Computed values

When BaPdZn3 (Cmcm) is calculated with DFT (r2SCAN), the L* is 83, the color coordinate a* is -1, the color parameter b* is 4 and the chroma (C*ab) is 5.